r²SCAN gives a Ga atom (with a share of the trapped electrons; neighbours O at 1.88, 1.89 and 2.04 Å; nearest metal Zn at 2.87 Å; 1.6 Å from the defect) at an O vacancy (charge 0; the missing O was bonded to 1 In, 2 Ga and 1 Zn; nearest metals Ga at 1.6 Å, In at 2.1 Å, Ga at 2.2 Å, Zn at 2.5 Å and Ga at 2.9 Å) in InGaZnO4 (amorphous, low density, 4.75 g/cm³) (remark: such values missed their lab check; a learned potential made the glass; the sign means little, as η is near 1) a C_Q (e²qQ/h) of ⁷¹Ga of 23.2 MHz and an EFG asymmetry parameter η of 0.95.